DFT results

compound	space group	case	functional	density of states within about 0.4 eV of the Fermi energy [states/eV per atom]
Y2Pt4NiAl3	P-4m2	neutral Al vacancy (8-fold site), 30-atom cell	HSEsol	0.401
Mg2CoSn	P6_3/mmc, #194	-	r2SCAN+SOC	0.628
BaMgZn2	R-3m	Ag substituting for Mg, 12.5% Ag	r2SCAN	0.656
TaW3S5Se3	Pm, #6	substitutional vanadium impurity at the W site (next to 2 S and 4 Se), 1 in every 6 substituted	optB88-vdW	0.304
PtAgF6	P-31c, #163	neutral Pt monovacancy (V_Pt), periodic cell with 48 atoms	OFR2	0.496
IrSn2	Fm-3m, #225	substitutional Ag impurity at the Sn site (Ag_Sn), 1 in every 16 substituted	HSE12	0.383
WTiO4	I-4m2, #119	substitutional F impurity at the O site (F_O) (next to 2 Ti and 1 W), 12.5% F doping	PBEsol	0.193
LaPd4Hg	F-43m	-	BEEF-vdW	0.446